DFT results

compound  symmetry  system  functional  remark  result
CuGa2O4  P21/m  -  r2SCAN+U+rVV10  -  largest atomic moment 0.68 μB; magnetisation 0.00 T; lead of parallel spins over the best other order -3 meV per magnetic atom
SnTaO4  C2/c, monoclinic  -  DFT (r2SCAN)  -  shear modulus 75 GPa; Young's modulus 191 GPa
Sc3Hf2Ge3  P63/mcm, hexagonal  (0001) surface plane  DFT (r2SCAN)  on the Hf side of (0001), next to Hf  barrier to splitting gaseous CH4 in r2SCAN 0.05 eV; barrier to splitting adsorbed CH4 in r2SCAN 0.38 eV; transition-state energy for splitting CH4 in r2SCAN 0.05 eV
Ni2ZnAl  Fm-3m, cubic  -  DFT (r2SCAN)  -  volume 12 Å³/atom
Zr2BS MAX phase  -  -  DFT (r2SCAN)  -  formation energy -1.4 eV/atom
RbNbSe2  Pnma, orthorhombic  -  DFT (r2SCAN)  -  electronic permittivity by r2SCAN 8.16
CsTi2OTe2  P4/mmm, tetragonal  -  r2SCAN+rVV10  -  largest atomic moment 0.69 μB; magnetisation 0.00 T; size of the spin polarisation at Fermi level 0.00 %
KB4C2N3  Cmcm, orthorhombic  -  DFT (r2SCAN)  -  volume 14 Å³/atom